Calculated properties

Ba2UZnO6 (Fm-3m), neutral U vacancy, 40-atom cell
functional: HSE
remark: doubtful: the moment doesn't fit the electron count, so bands are partly filled on this k-mesh
computed largest eigenvalue gap in the neighborhood of the Fermi level: 2.614 eV
computed electronic gap between occupied and empty levels: 0.000 eV
total spin magnetic moment of the cell: 1 μB
largest atomic spin magnetic moment: 0.055 μB